PBEsol on HSE06 geometries gives Mn on Ga's site next to a vacancy of Ga in wurtzite GaN (P63mc) (charge -2, spin 3/2, about Cs symmetry) (remark: may be spin-contaminated) a spin population summed over all Ga atoms of 0.14 electrons, a spin population summed over all Mn atoms of 2.75 electrons and a spin population summed over all N atoms of 0.11 electrons. DD-PBE0 on HSE06 geometries predicts that Mg on Ga's site next to Zn on Ga's site in beta-Ga2O3 (C2/m) (charge 0, spin 1, on the Ga site with 4 O at a mean 1.84 Å and the Ga site with 6 O at a mean 2.00 Å, about C1 symmetry) (remark: the ground state is unsure) has a spin population summed over all Ga atoms of -0.04 electrons, a spin population summed over all Mg atoms of 0.00 electrons, a spin population summed over all O atoms of 2.03 electrons and a spin population summed over all Zn atoms of 0.01 electrons.